Calculated properties

## Mo4Ir3Pt (Fmm2)
PBEsol results
energy of formation: -0.4 eV per atom

## Ga3PAsSb (Imm2)
PET-OMAD-S (machine-learned potential) results
energy of formation: -0.2 eV per atom

## La2SeO5 (Aem2)
r²SCAN+rVV10 results
energy of formation: -2.8 eV per atom

## ScPdGa (P-6m2)
WC results
energy of formation: -0.8 eV per atom

## TaNi (P21/m)
r2SCAN results
energy of formation: -0.2 eV per atom

## CuNaSc2O4 (R-3m), 2/2 SL
SevenNet-l3i5 (machine-learned potential) results
energy of formation: -2.5 eV per atom

## LiBiCl6 (P312)
PET-MAD-S 1.6 (machine-learned potential) results
energy of formation: -1.0 eV per atom

## Ba2GeO4 (Pnma)
r2SCAN results
energy of formation: -2.7 eV per atom

## Ti3TaC (Pm-3m)
MS2 results
remark: doubtful: it includes the strain energy of another functional's geometry
energy of formation: -0.3 eV per atom

## ordered Mg0.8Zn0.2O (I4/m)
HSE06 results
energy of formation: -2.6 eV per atom

## ordered TeOI3.5Br0.5 (P1)
LDA results
remark: doubtful: it includes the strain energy of another functional's geometry
energy of formation: -0.6 eV per atom

## AgPdMg2 (P4/mmm)
SCAN+rVV10 results
energy of formation: -0.5 eV per atom

## InB3P4 (P-4m2)
RPA@r²SCAN results
energy of formation: -0.2 eV per atom

## Be2Zn2TeS3 (Cm)
r2SCAN results
energy of formation: -0.9 eV per atom

## Au5YAs (P4/mmm)
HSE06 results
remark: doubtful: it includes the strain energy of another functional's geometry
energy of formation: -0.3 eV per atom

## SnCu2Mg3 (P4/mmm)
r²SCAN+SOC results
energy of formation: -0.1 eV per atom

## Sc2CO (R-3m)
optB86b-vdW results
remark: doubtful: it includes the strain energy of another functional's geometry
energy of formation: -2.0 eV per atom

## Ni2CuIn (I4/mmm)
LDA results
remark: doubtful: it includes the strain energy of another functional's geometry
energy of formation: -0.1 eV per atom

## Pb4Ir2Pt2C3N (Fmmm)
PBEsol results
energy of formation: 0.7 eV per atom

## Hf3SnSe8 (P-3m1)
r²SCAN+D3(BJ) results
energy of formation: -1.2 eV per atom

## InGa6P4Sb3 (Cm)
MACE-MPA-0 (machine-learned potential) results
energy of formation: -0.2 eV per atom

## TlGa5InSb7 (R3m)
rev-vdW-DF2 results
remark: doubtful: it includes the strain energy of another functional's geometry
energy of formation: 0.0 eV per atom

## Al3Ir4Hf (P4/mmm)
PET-OMat-S (machine-learned potential) results
energy of formation: -1.0 eV per atom

## Sr2NaO6I (Fm-3m)
HSE06 results
energy of formation: -1.8 eV per atom